First-principles data

According to rev-vdW-DF2, the Al(N(CH3)2)2(Me-amd) adsorbate on the (Al,Ni)-terminated NiAl(110) slab (Me-amd: N,N'-dimethylacetamidinate) (remark: this method missed its lab check on binding energies) has a ΔG of adsorption at 300 °C and a pressure of 10 Pa, harmonic adsorbate model of 0.02 eV.

According to RPBE//rev-vdW-DF2, AlH2Cp adsorbed on Al/Ru-terminated RuAl(110) (remark: the same calculation in rev-vdW-DF2 missed its lab check on binding energies; an adsorbate's ring lies on the surface, and has nearly left its metal) has a ΔG of adsorption at 200 °C and a pressure of 10 Pa, harmonic adsorbate model of -1.33 eV, a ΔG of adsorption at 300 °C and a pressure of 10 Pa, harmonic adsorbate model of -1.03 eV and a ΔG of adsorption at 400 °C and a pressure of 10 Pa, harmonic adsorbate model of -0.73 eV.

At the r²SCAN+rVV10//rev-vdW-DF2 level, AlCl2I on the Al-terminated (10-11) surface of Ni2Al3 (remark: the same calculation in rev-vdW-DF2 missed its lab check on binding energies) shows a ΔG of adsorption at 200 °C and a pressure of 10 Pa, harmonic adsorbate model of -1.49 eV, a ΔG of adsorption at 300 °C and a pressure of 10 Pa, harmonic adsorbate model of -1.22 eV and a ΔG of adsorption at 400 °C and a pressure of 10 Pa, harmonic adsorbate model of -0.97 eV.